DFT results

Calculations on ordered TiGe$_{0.5}$Si$_{0.5}$O$_{4}$ in I$\bar{4}$ with SevenNet-0 (machine-learned potential) yield a shear modulus (Hill average) of 48.76 GPa, a Young's modulus (Hill average) of 135.2 GPa, an elastic constant C11 of 398.2 GPa, an elastic constant C12 of 212.6 GPa, an elastic constant C13 of 132.0 GPa and an elastic constant C33 of 199.3 GPa.
With GGA-PBEsol, we obtain for Ga$_{2}$TeSe$_{2}$ in P1 ((001)-plane biaxial strain: -2.4%) a calculated band gap of 1.02 eV.